{"compound": "interstitial H near the SiO2/GaN(1-100) interface", "system": "3.3 Å into the amorphous SiO2 from interface 1, bonded to 1 O at charge +1, bonded to 1 Si at charge -1", "method": "HISS", "remark": "one site in one model; its depth differs with its charge; the same calculation in HSE06 missed its lab check", "effective correlation energy U (charge 0) [eV]": -3.07}
{"compound": "carbon interstitial near the interface of nitrided SiO2 on polar 4H-SiC surfaces", "system": "2.2 Å into the amorphous SiO2 from interface 2, the C face, (000-1), of 4H-SiC against nitrided SiO2, bonded to 1 O + 1 Si at charge +2, bonded to 1 O + 2 Si at charge -2", "method": "r²SCAN", "remark": "one site in one model; includes a wider rearrangement of the stack; not converged with the cell's size; the same calculation in HSE06 missed its lab check", "effective correlation energy U (charge +1) [eV]": -0.85}
{"compound": "V_Si near the interface of HfO2/SiO2 on Si(001)", "system": "7.2 Å into the Si from interface 1, the upper (001) face of Si against SiO2, at a site bonded to 4 Si", "method": "TASK", "remark": "one site in one model; a nearby site is lower; a lower state of another sort isn't counted; the defect moves or rebonds away from this site; the same calculation in HSE06 missed its lab check", "effective correlation energy U (charge 0) [eV]": 0.36, "effective correlation energy U (charge -1) [eV]": 0.46}
{"compound": "O_i in a-In-Ga-O (In:Ga = 3:1)", "system": "at a site where it rests at charge 0 as a peroxide ion, with O bonded to In at 2.09 Å, In at 2.23 Å, and O bonded to In at 2.20 Å, In at 2.22 Å", "method": "DD-PBE0", "remark": "a learned potential made the glass; not checked against measurements, and a related check on crystals missed; a single hole may be bound too weakly; one site in one model", "effective correlation energy U [eV]": -0.95}
{"compound": "interstitial O in amorphous In-Zn oxide (In:Zn = 1:1)", "system": "at a site where it rests at charge 0 as a peroxide ion, with O bonded to In at 2.19 Å, In at 2.23 Å, In at 2.30 Å, and O bonded to Zn at 1.99 Å, In at 2.27 Å", "method": "r²SCAN", "remark": "a learned potential made the glass; not checked against measurements, and a related check on crystals missed; a single hole may be bound too weakly; one site in one model; includes a lasting rearrangement of the glass", "effective correlation energy U [eV]": 0.01}
{"compound": "interstitial H near the HfO2/GaN(0001) interface", "system": "1.1 Å into the amorphous HfO2 from interface 1, the Ga face, (0001), of GaN against HfO2, bonded to 1 O at charge +1, bonded to 1 Ga + 1 Hf at charge -1", "method": "HSE06", "remark": "one site in one model; the H stays a proton, with its electrons on the stack's own atoms; its depth differs with its charge; this method missed its lab check", "effective correlation energy U (charge 0) [eV]": -3.70}
{"compound": "As_In defect near the interface between HfO2 and In-terminated InAs(001)", "system": "0.9 Å into the InAs from interface 2, the lower cation-terminated (001) face of InAs against HfO2, at a site bonded to 2 As + 2 O", "method": "TASK", "remark": "one site in one model; the same calculation in HSE06 missed its lab check", "effective correlation energy U (charge +1) [eV]": -0.31}
{"compound": "interstitial-type O defect near the boundary of non-crystalline Hf0.5Zr0.5O2 on non-crystalline SiO2", "system": "5.8 Å into the amorphous Hf0.5Zr0.5O2 from interface 2, bonded to 2 O at charge +2, bonded to 1 Hf + 2 Zr at charge -2", "method": "TASK", "remark": "one site in one model; the defect moves or rebonds away from this site; not converged with the cell's size; its depth differs with its charge; the same calculation in HSE06 missed its lab check", "effective correlation energy U (charge -1) [eV]": -0.80}
{"compound": "N-on-O substitutional defect near the amorphous HfO2/amorphous InGa3Zn2O8 heterointerface", "system": "1.9 Å into the amorphous HfO2 from interface 1, at a site bonded to 3 Hf + 1 Zn", "method": "HISS", "remark": "one site in one model; includes a wider rearrangement of the stack; not converged with the cell's size; the same calculation in HSE06 missed its lab check", "effective correlation energy U (charge +4) [eV]": 1.34, "effective correlation energy U (charge +3) [eV]": 0.19, "effective correlation energy U (charge +2) [eV]": -1.14}
{"compound": "V_As near the In0.5Ga0.5As/InP(001) interface, with the In0.5Ga0.5As pseudomorphic", "system": "3.7 Å into the In0.5Ga0.5As from interface 1, at a site bonded to 2 Ga + 2 In", "method": "HSE06", "remark": "one site in one model; this method missed its lab check", "effective correlation energy U (charge +2) [eV]": -0.59, "effective correlation energy U (charge +1) [eV]": 1.32}
{"compound": "oxygen interstitial (O_i) in a-InGaZnO4 quenched at a rate of 3 K/ps", "system": "at a site where it rests at charge 0 as a peroxide ion, with O bonded to In at 2.19 Å, In at 2.22 Å, Zn at 2.26 Å, and O bonded to Ga at 2.10 Å, Zn at 2.11 Å", "method": "HISS", "remark": "a learned potential made the glass; not checked against measurements, and a related check on crystals missed; a single hole may be bound too weakly; one site in one model", "effective correlation energy U [eV]": -0.52}
{"compound": "Zn on Si's site near the interface of amorphous SiO2 on amorphous InGaZnO4", "system": "5.7 Å into the amorphous SiO2 from interface 2, at a site bonded to 4 O", "method": "HSE06", "remark": "one site in one model; includes a wider rearrangement of the stack; involves a charge at which the stack's own anions bond to each other; this method missed its lab check", "effective correlation energy U (charge -1) [eV]": -0.05}